Calculated properties

Ga₂GeBr₈ in C2/m; rev-vdW-DF2; ΔEf: -0.73 eV/atom
Sb₄S₃ in R-3m; r²SCAN+D4; ΔEf: -0.15 eV/atom
Sc₁₆Cu₃₂AgGa₁₅ in Im-3m; DFT (r2SCAN); ΔEf: -0.38 eV/atom
Ca₄Mn₃SbO₁₂ in P-1; r²SCAN+U; ΔEf: -2.53 eV/atom
Tm₂GeI₂ in R-3m; r²SCAN+rVV10; ΔEf: -1.40 eV/atom
molybdenum tetraphosphide in C2/c; DFT (r2SCAN); ΔEf: -0.39 eV/atom
NaNdFeWO₆ in P2₁; r²SCAN+U; ΔEf: -2.55 eV/atom
LaPd₂Pt₃ in P6/mmm; DFT (LDA); ΔEf: -0.70 eV/atom
Ac₃N₂ in R-3m; r²SCAN+D4; ΔEf: -1.07 eV/atom
discandium carbide in R-3m, without spin polarization; DFT (r2SCAN); ΔEf: -0.58 eV/atom
TaNb5C4 in C2/m; DFT (r2SCAN); ΔEf: -0.61 eV/atom
Ho₃AlC₃ in Pmma; r²SCAN+D4; ΔEf: -0.55 eV/atom
Sc₃SbTe₂ in Immm; r²SCAN+rVV10; ΔEf: -1.27 eV/atom
CaLaFeWO₆ in P2₁; r²SCAN+U; ΔEf: -2.76 eV/atom
ScNi2Ga in Fm-3m; DFT (r2SCAN); ΔEf: -0.56 eV/atom
α-Ga₄GeO₈ in C2/m; DFT (r2SCAN); ΔEf: -2.00 eV/atom